According to TASK, W on In's site near the interface of amorphous HfO2 on amorphous In3GaZn2O8 (6.6 Å into the amorphous In3GaZn2O8 from interface 1) (remark: one site in one model; shallow levels aren't counted) has a stable charge across the gap of amorphous In3GaZn2O8 of 3 e. At the HISS level, oxygen vacancy near the a-Al₂O₃/a-In₃GaZn₂O₈ interface (1.2 Å into the amorphous Al2O3 from interface 1, at a site bonded to 3 Al) (remark: one site in one model; shallow levels aren't counted; a lower structure may be missing) shows a stable charge across the gap of amorphous In3GaZn2O8 of 2 e.